Computed values

Compound & System & Theory & Remark & Result \\
\hline
gaseous AlF3(PH3) & - & PBE0-D3(BJ) & - & dipole moment 5.70 D; energy of the highest-lying occupied molecular orbital -9.91 eV; theoretical ε_LUMO − ε_HOMO 8.99 eV; E_ZPE 91.2 kJ/mol; standard-state entropy at 298 K 357 J/(mol K); harmonic vibrational frequency of the most intense IR band 889 cm⁻¹ \\
a-Si3N4 with 4.3 NH2/nm² and 4.3 NH/nm² & tetrakis(dimethylamido)hafnium adsorbed on a full inhibitor layer of 1,2,4-triazole (bound by triazole + NH2* → C2H2N3* + NH3; 3.4 per nm²), 1.16 nm² cell & transition-state theory on ωB97M-V//r2SCAN+rVV10 & not checked against measurements; one patch of a glass that a learned potential made; the slab has a lower form; with estimated vibrations & activation energy for molecular desorption from the Arrhenius equation at 250 °C 1.22 eV; log10(k_des/s⁻¹) for molecular desorption at 150 °C 9.0; log10(k_des/s⁻¹) for molecular desorption at 250 °C 11.8 \\